First-principles data

Crystal; Symmetry; Functional; Remark; Highest-frequency Γ mode without LO–TO splitting [cm^-1]
TiClI3; P63mc; r2SCAN+D3(BJ); without LO-TO splitting; 463
ordered SnS0.4Te0.6; #8; SevenNet-0 (machine-learned potential); without LO-TO splitting; 197